{"compound": "Co3PdAg5Sn3", "space_group": "P3m1", "method": "PBE", "density of states within about 0.4 eV of the Fermi energy [states/eV per atom]": 0.725, "spin polarisation of the electronic states near the Fermi level [%]": -54.35, "maximum spin magnetic moment on a single atom [Bohr magnetons]": 1.717}
{"compound": "Sc2InAlN4 (010)", "space_group": "C2/m", "system": "6.4 Å thick", "method": "PBE", "electron affinity χ [eV]": 3.5}
{"compound": "rocksalt BaSe (110)", "space_group": "Fm-3m", "system": "9.4 Å thick", "method": "r2SCAN", "electron affinity χ [eV]": 1.8, "measured": "BaSe (cubic, Fm-3m): electron affinity 0.95 eV (298 K)"}
{"compound": "Ga4PAs2Sb", "space_group": "Pmm2", "method": "PBE", "theoretical E_gap [eV]": 0.3}
{"compound": "YNbO4", "space_group": "P2_1", "method": "PBE", "effective mass of electrons [m0]": 2.04}
{"compound": "ZrNbO4", "space_group": "P-4m2", "system": "neutral Zr vacancy, 24-atom cell", "method": "PBE", "remark": "doubtful", "density of states within about 0.4 eV of the Fermi energy [states/eV per atom]": 0.000}
{"compound": "W2MoSi6 (001)", "space_group": "C222", "system": "6.6 Å thick", "method": "PET-OMat-S (machine-learned potential)", "surface formation energy [J m-2]": 1.8}
{"compound": "Cd2AsI", "space_group": "P3m1", "system": "two-dimensional crystal, number of layers: 3", "method": "PBE+D3(BJ)", "cleavage energy [J m-2]": 0.3}
{"compound": "orthorhombic Cd2SnO4 (010)", "system": "14.9 Å thick", "method": "PBEsol", "electron affinity χ [eV]": 5.4}
{"compound": "GeSiO4", "space_group": "P-42_1m", "method": "PBE", "average volume per atom [Å³ per atom]": 9}
{"compound": "MnGeCl6", "space_group": "R3", "method": "LDA", "net magnetic moment μ [μB/atom]": 0.6}
{"compound": "Co2Pd", "space_group": "P-3m1", "system": "(11-20) surface, 6.6 Å film", "method": "MEAM (force field)", "surface formation energy [J m-2]": 2.1}
{"compound": "Hf2ZrS6", "space_group": "C2/m", "system": "two-dimensional crystal, thickness 1 layer", "method": "HSE06@PBE", "theoretical E_gap [eV]": 2.1}
{"compound": "rutile CrO2 (001)", "system": "7.3 Å thick", "method": "PBE", "electron affinity χ [eV]": 6.4}
{"compound": "TaFeP (010)", "space_group": "Pnma", "system": "5.3 Å thick", "method": "MACE-MPA-0 (machine-learned potential)", "surface formation energy [J m-2]": 2.5}
{"compound": "InGa3Al2N6", "space_group": "Cm", "method": "LDA", "lattice parameter a [Å]": 11.76, "b [Å]": 3.184, "lattice constant c [Å]": 7.584}
{"compound": "Sb4SeSTe4", "space_group": "Pm", "method": "r2SCAN", "theoretical E_gap [eV]": 0.5}
{"compound": "InGaAs2 (11-20)", "space_group": "R3m", "system": "10.6 Å thick", "method": "PET-OMAD-S (machine-learned potential)", "surface formation energy [J m-2]": 0.5}
{"compound": "TaSi4C5", "space_group": "R3m", "system": "neutral antisite silicon on the carbon sublattice (site 5 of 5), 40-atom cell, chemical potentials of the pure elements", "method": "r2SCAN", "defect formation enthalpy ΔHf [eV]": 3.9}
{"compound": "Mn2Fe3 (001)", "space_group": "Immm", "system": "18.8 Å thick", "method": "PBE", "remark": "doubtful", "work function Φ [eV]": 4.2}
{"compound": "Pb5S2Se3", "space_group": "I4/mmm", "method": "MACE-MPA-0 (machine-learned potential)", "wavenumber of the lowest-lying optical phonon at the Brillouin zone centre (negative if imaginary) [1/cm]": -46.03}
{"compound": "Cs2Pt3S4", "space_group": "Fmmm", "method": "RPBE", "remark": "doubtful: it relaxed to a cell whose proportions differ from the given one's by over 8%", "formation enthalpy [eV/atom]": -0.7}
{"compound": "Ti2NbN3", "space_group": "P-1", "system": "neutral niobium vacancy, periodic cell with 24 atoms", "method": "LDA", "density of states within about 0.4 eV of the Fermi energy [states/eV per atom]": 0.372}
{"compound": "SrMgF4", "space_group": "Cmc21", "method": "PBE", "lattice parameter a [Å]": 3.973, "b [Å]": 14.74, "lattice constant c [Å]": 5.697}